Computed values

InGaZnO4 (R3m) with Si on 6.25% of the In sites (7.7×10²⁰ cm⁻³), crystal with Ga and Zn in separate layers, periodic array of neutral dopants, at the undoped r2SCAN lattice, no spin-orbit coupling; LAK on r²SCAN geometries (remark: not checked against measurements); rigid-band Fermi level above the CBM of the pristine host at the same electron density: 0.971 eV; N(E_F) of the undoped host with rigid bands filled to the same electron concentration: 1.5e+21 per eV per cm³
Si in place of one Pd atom 1.9 Å below the Pd(100) surface; rev-vdW-DF2 (remark: this method missed its lab check on pure metals); substitution energy of Si for Pd relative to bulk Si and bulk Pd: -2.06 eV; segregation energy E_seg with respect to the same type of site at a depth of 3.9 Å (negative if this site is favoured): -0.07 eV